Simulation summary

wurtzite GaN co-doped with Sr (25% of cation sites) and Ti (25% of cation sites) (cell and ions relaxed to zero stress, single Ga24Sr12Ti12N48 SQS cell) was studied in PBEsol (remark: not checked against measurements), where its static k value perpendicular to the c-axis at fixed strain equals 13.92 and its κ33 (static, fixed strain) equals 16.24.
wz-ZnO with Sc and compensating vacancies on 12.5% and 6.25% of the cation lattice sites, respectively (cell and ions relaxed to zero stress, single Zn39Sc6O48 SQS cell) was studied in r²SCAN (remark: not checked against measurements), where its static k value perpendicular to the c-axis at fixed strain equals 8.70 and its κ33 (static, fixed strain) equals 11.23.
Within PBEsol, wurtzite GaN with Zn on 12.5% of the cation sites and Ge on 12.5% of the cation sites (stress-free, one quasi-random Ga36Zn6Ge6N48 cell) (remark: not checked against measurements) is found to have a static k value perpendicular to the c-axis at fixed strain of 10.79 and a κ33 (static, fixed strain) of 11.95.
wurtzite Zn0.67Mg0.33O with S on 8.33% of the anion sites (stress-free, one quasi-random Zn32Mg16O44S4 cell) was studied in LDA (remark: not checked against measurements), where its static k value perpendicular to the c-axis at fixed strain equals 7.88 and its κ33 (static, fixed strain) equals 8.92.
wurtzite AlN with Sr on 25% of the cation sites and Ge on 25% of the cation sites (stress-free, one quasi-random Al24Sr12Ge12N48 cell) was studied in PBEsol, where its static k value perpendicular to the c-axis at fixed strain equals 11.70 and its κ33 (static, fixed strain) equals 13.67.
wurtzite GaN co-doped with Sr (8.33% of cation sites) and Hf (8.33% of cation sites) (cell and ions relaxed to zero stress, single Ga40Sr4Hf4N48 SQS cell) was studied in r2SCAN+rVV10 (remark: not checked against measurements), where its static k value perpendicular to the c-axis at fixed strain equals 10.71 and its κ33 (static, fixed strain) equals 12.52.
Within HSE06, wurtzite GaN co-doped with Ca (4.17% of cation sites) and Ge (4.17% of cation sites) (cell and ions relaxed to zero stress, single Ga44Ca2Ge2N48 SQS cell) (remark: not checked against measurements) is found to have a static k value perpendicular to the c-axis at fixed strain of 9.44 and a κ33 (static, fixed strain) of 10.46.